First-principles data

SiH(CH3)2 adsorbed on the Ru(0001) surface | rev-vdW-DF2 | shortest Si-Ru distance (adsorbate Si, surface Ru): 2.39 Å | shortest H-Ru distance (adsorbate H, surface Ru): 1.70 Å | longest C–Si bond in the adsorbed species: 1.92 Å | intramolecular Si–H bond length of the adsorbed species: 1.80 Å